r²SCAN predicts that Al₃Au₂Ca₂Mg in #8 has a principal EFG component Vzz at the Mg site of 0.96 ×10²¹ V/m², a Mg quadrupolar asymmetry parameter ηQ of 0.96, a magnitude of e²qQ/h at the Mg site of 4.64 MHz and a highest pure quadrupole resonance frequency of magnesium of 1.23 MHz. r²SCAN predicts that CoNiScSi₂ in #119 has a principal EFG component Vzz at the Si site of 1.08 ×10²¹ V/m² and a Si quadrupolar asymmetry parameter ηQ of 0.56. r²SCAN gives La₂Pd₂₁Si₆ in #225 an electron occupation of the 5d subshell per lanthanum atom of 2.0, a barycentre of the filled part of the La 5d band referenced to the Fermi energy of -3.03 eV, an electron occupation of the 4f subshell per lanthanum atom of 0.2, a barycentre of the filled part of the La 4f band referenced to the Fermi energy of -2.60 eV, an electron occupation of the 4d subshell per palladium atom of 9.3 and a barycentre of the filled part of the Pd 4d band referenced to the Fermi energy of -3.11 eV. HSE predicts that AsCoO₄Rb in #148 has a calculated energy band gap of 3.8 eV.